DFT results

hexagonal CuFeO₂; r2SCAN+U; average linear CTE at 1000 K: 7.9 ppm/°C; average linear CTE at 1300 K: 8.0 ppm/°C
Mn₃B₄ (space group Immm); r2SCAN meta-GGA; average linear CTE at 100 K: 2.1 ppm/°C; average linear CTE at 200 K: 5.4 ppm/°C; average linear CTE at 300 K: 7.3 ppm/°C; average linear CTE at 400 K: 8.4 ppm/°C; average linear CTE at 500 K: 9.1 ppm/°C; average linear CTE at 700 K: 9.7 ppm/°C
AlSb; r2SCAN+rVV10; average linear CTE at 100 K: 0.8 ppm/°C; average linear CTE at 200 K: 3.4 ppm/°C; average linear CTE at 300 K: 4.3 ppm/°C; average linear CTE at 400 K: 4.7 ppm/°C; average linear CTE at 500 K: 4.9 ppm/°C; average linear CTE at 700 K: 5.0 ppm/°C; vs experimental value: linear thermal expansion coefficient 4.88 10⁻⁶/K (zincblende)
Mg₂TiO₄ (space group P4₁22); r2SCAN meta-GGA; average linear CTE at 100 K: 1.7 ppm/°C; average linear CTE at 200 K: 5.5 ppm/°C; average linear CTE at 300 K: 7.6 ppm/°C; average linear CTE at 400 K: 8.7 ppm/°C; average linear CTE at 500 K: 9.3 ppm/°C; average linear CTE at 700 K: 9.9 ppm/°C; vs experimental value: Mg2TiO4 (Fd-3m): linear thermal expansion coefficient 10.1 10⁻⁶/K (298 to 773 K)
CoRu₇ (space group P6̄m2); r2SCAN meta-GGA; average linear CTE at 1000 K: 8.0 ppm/°C; average linear CTE at 1300 K: 8.2 ppm/°C
M-type GdTaO₄ (space group C2/c); r2SCAN meta-GGA; average linear CTE at 100 K: 4.4 ppm/°C; average linear CTE at 200 K: 7.1 ppm/°C; average linear CTE at 300 K: 8.3 ppm/°C; average linear CTE at 400 K: 8.9 ppm/°C; average linear CTE at 500 K: 9.3 ppm/°C; average linear CTE at 700 K: 9.6 ppm/°C
α2-Ti₃Al; r2SCAN meta-GGA; average linear CTE at 1000 K: 9.6 ppm/°C; average linear CTE at 1300 K: 9.8 ppm/°C
Gd2TiO5 (space group Pnma); r2SCAN meta-GGA; average linear CTE at 100 K: 3.2 ppm/°C; average linear CTE at 200 K: 6.1 ppm/°C; average linear CTE at 300 K: 7.4 ppm/°C; average linear CTE at 400 K: 8.0 ppm/°C; average linear CTE at 500 K: 8.4 ppm/°C; average linear CTE at 700 K: 8.7 ppm/°C